Simulation summary

| crystal | case | functional | remark | log10 of the reverse rate constant in s⁻¹ (250 °C) |
|---|---|---|---|---|
| bare (110) face of tungsten | reaction Hf(NMe2)4 → C8H23HfN4* + H* (by C-H scission; Hf(NMe2)4 = tetrakis(dimethylamido)hafnium) at a full inhibitor layer of methanesulfonic acid (bound by MeSO3H → CH3SO3* + ½ H2; 6.1 per nm²), less one molecule per cell,, 1.48 nm² periodic slab, gas held at 10 Pa | transition-state theory on r²SCAN+rVV10 | not checked against measurements; a lower path may exist; a product has no bond to the surface, and might desorb; an unconfirmed saddle; the inhibitors move aside, over an unknown barrier; with estimated vibrations | 2.6 |